| Formula | System | Method | Remark | Atoms-in-molecules (AIM) charge of the reacting Cu atom at the transition state [e] | Atoms-in-molecules (AIM) charge of the reacting C atom at the transition state [e] | Atoms-in-molecules (AIM) charge of the reacting H atom at the transition state [e] |
|---|---|---|---|---|---|---|
| bare Cu(111) surface | reaction Hf(NMe2)4 → C8H23HfN4* + H* (by C-H scission; Hf(NMe2)4 = tetrakis(dimethylamido)hafnium) at a full inhibitor layer of 1,2,4-triazole (bound by triazole → C2H2N3* + ½ H2; 5.4 per nm²), less one molecule per cell,, 1.48 nm² surface unit cell | r2SCAN+rVV10 | the inhibitors move aside, over an unknown barrier | 0.05 | 0.56 | -0.15 |